Within HISS, SnGeS2Se2 (P21/m, monoclinic) is found to have a calculated E_g^dir of 1.339 eV and a directionally averaged hole effective mass (harmonic mean) of 0.560 m_e.
The (100) surface plane of MgLiBN2 (I-4m2, tetragonal) (t_film = 11.3 Å) was studied in HSEsol, where its E_vac − E_VBM equals 5.57 eV.
The (101) surface plane of Sn2V (I4/mcm, tetragonal) (t_film = 10.3 Å) was studied in SevenNet-0 (machine-learned potential), where its surface energy equals 0.76 J m⁻².
The (010) surface plane of NbCuO3 (P-1, triclinic) (t_film = 13.5 Å) was studied in HISS, where its conduction band minimum below the vacuum level equals 3.73 eV.